formula  space group  system  theory  remark  specific surface energy [J m-2]  lab value
SrNi4In2 intermetallic  #140  (101) facet, 13.8 Å film  MACE-MPA-0 (machine-learned potential)  -  1.05  -
SrLaAgIn intermetallic  #216  (110) facet, 11.0 Å film  HSEsol+SOC  doubtful: it includes the strain energy of another functional's geometry  0.69  -
La6GeTe5 (010)  #12  13.5 Å film  DFT-PBEsol  -  0.73  -
Cd4S3Se  C2/m  (010) surface, 9.6 Å film  SevenNet-0 (machine-learned potential)  -  0.49  -
Nb3W intermetallic  #166  (0001) facet, 3.7 Å film  r2SCAN+SOC  doubtful: it includes the strain energy of another functional's geometry  2.82  -
Ta3Ni2 intermetallic  #139  (110) facet, 6.7 Å film  DFT-PBEsol  -  2.67  -
BaAg5Zn2  Immm  (010) surface, 3.8 Å film  DFT-PBEsol  -  0.94  -
lanthanum hafnium niobium nitride (LaHfNbN3)  #11  (100) facet, 16.7 Å film  DFT-HSE06  doubtful: it includes the strain energy of another functional's geometry  2.24  -
PbHfO3  C2/m  (110) surface, 11.2 Å film  DFT-PBEsol  -  0.61  -
AgCuZn2 intermetallic  #166  (11-20) facet, 4.1 Å film  SOGGA  doubtful: it includes the strain energy of another functional's geometry  1.40  -
CdIn4Sb4S  R3m  (11-20) surface, 4.5 Å film  DFT-r2SCAN  -  0.33  -
Co2YBGe (100)  #107  5.6 Å film  HSE12  doubtful: it includes the strain energy of another functional's geometry  2.31  -
cadmium monoxide (0001)  #176  3.7 Å film  DFT-r2SCAN  -  0.67  CdO (Fm-3m): mean surface energy = 0.5 J/m² (rough surface enthalpy from heat of dissolution of powder, heat of solution calorimetry)
NiAuIn2 intermetallic  #164  (10-10) facet, 3.6 Å film  DFT-HSE06  doubtful: it includes the strain energy of another functional's geometry  0.86  -
Ca4PtAu intermetallic  #123  (101) facet, 12.1 Å film  PET-OMat-S (machine-learned potential)  -  0.40  -
ScTi3In3 intermetallic  #176  (10-10) facet, 14.2 Å film  DFT-PBEsol  -  1.85  -
BaAu3Bi3  P63/m  (0001) surface, 7.2 Å film  DFT-HSE06  doubtful: it includes the strain energy of another functional's geometry  0.27  -
TaNbW6  Imm2  (100) surface, 7.9 Å film  DFT-PBEsol  -  4.09  -
Mg5La2Y  I4/mmm  (110) surface, 10.3 Å film  DFT-r2SCAN  -  0.87  -
Ag2GeO3  Cmc21  (100) surface, 9.7 Å film  MS-PBEl  doubtful: it includes the strain energy of another functional's geometry  0.10  -
IrAsTe  P213  (001) surface, 15.4 Å film  mBEEF  doubtful: it includes the strain energy of another functional's geometry  1.11  -
YNiZnSi2  I-4m2  (100) surface, 7.8 Å film  MACE-MPA-0 (machine-learned potential)  -  1.46  -
cadmium mercury selenide (Cd3Hg2Se5)  #160  (11-20) facet, 4.3 Å film  DFT-HSE06  -  0.19  -
CuInSn intermetallic  #129  (100) facet, 6.7 Å film  N12  -  0.64  -